{"compound": "rhombohedral lead rhodium chloride PbRhCl6", "space_group": "R-3m", "method": "GGA-PBEsol", "formation energy from the elements [eV/atom]": -0.8}
{"compound": "orthorhombic mercury tin bismuth arsenide HgSnBiAs", "space_group": "I2_12_12_1", "method": "AM05", "formation energy from the elements [eV/atom]": 0.1}
{"compound": "tetragonal Nb-Au-Ga compound NbAu6Ga", "space_group": "P4/mmm", "method": "WC", "remark": "doubtful: it includes the strain energy of another functional's geometry", "formation energy from the elements [eV/atom]": 0.0}
{"compound": "CsTaOI3Br", "space_group": "P1", "method": "rVV10", "formation energy from the elements [eV/atom]": -1.7}
{"compound": "Zr2S3Te", "space_group": "Pm", "method": "rVV10", "formation energy from the elements [eV/atom]": -1.5}
{"compound": "cubic Ir-Rh-Cd-Al compound IrRhCdAl", "space_group": "F-43m", "method": "HSE", "formation energy from the elements [eV/atom]": -0.6}
{"compound": "tetragonal chromium aluminum silicide Cr6AlSi", "space_group": "P4/mmm", "method": "optB88-vdW", "remark": "doubtful", "formation energy from the elements [eV/atom]": 0.0}
{"compound": "tetragonal Ag4OBrI", "space_group": "I4mm", "method": "SevenNet-l3i5 (machine-learned potential)", "formation energy from the elements [eV/atom]": -0.2}
{"compound": "Mg2Ni3PdAl2", "space_group": "I4mm", "method": "GGA-PBEsol", "formation energy from the elements [eV/atom]": -0.5}
{"compound": "orthorhombic MgRb2ICl3", "space_group": "Immm", "method": "r²SCAN+D3(BJ)-ATM", "formation energy from the elements [eV/atom]": -2.1}
{"compound": "orthorhombic Ca-Mg-Rh compound Ca2MgRh2", "space_group": "Immm", "method": "GGA-PBEsol", "formation energy from the elements [eV/atom]": -0.4}
{"compound": "monoclinic GaAlS2Te", "space_group": "Cc", "method": "WC", "formation energy from the elements [eV/atom]": -0.7}